Computed values

Task: estimate the PBEsol result for YScCO (space group P6_3mc) (on the lattice of YAlCO).
Answer: median optical transition energy 3.882 eV

Q: What does DD-RSH-CAM give for MgHg2ZnTe4 (space group P-4m2) (+1% uniaxial strain along [001], other dimensions held)?
A: The theoretical band gap is 1.3 eV.